Simulation summary

With RPBE//r²SCAN+rVV10, we obtain for the etch step (*O)Si(OH)3 + H2O(g) + NH3(g) → *OH + NH3(g) + Si(OH)4(g) (H2O breaking the last Si-O back bond, with NH3 as the proton's relay; once the site has reacted with 1 H2O) on (0001) face of alpha-quartz SiO₂ bearing 9.7 geminal silanols per square nanometer (1.44 nm² cell) (remark: r2SCAN+rVV10 missed its lab check on barriers) an activation barrier (from the adsorbed state) of 1.04 eV and a transition-state energy (relative to the separated reactants) of 0.43 eV.
Calculations on the reaction SiH2Cl2(g) → SiHCl2* + H* (dissociative adsorption) at two top atoms that face each other across a trough (bare Si and bare Si) on otherwise H-covered Si(110) (1.25 nm² cell) with RPBE//r²SCAN+rVV10 (remark: r2SCAN+rVV10 missed its lab check on barriers; a barrierless path may exist) yield an activation barrier (from the adsorbed state) of 0.20 eV, a transition-state energy (relative to the separated reactants) of 0.42 eV, a reverse barrier of 2.07 eV and an overall barrier (largest rise from any state to a later one) of 0.42 eV.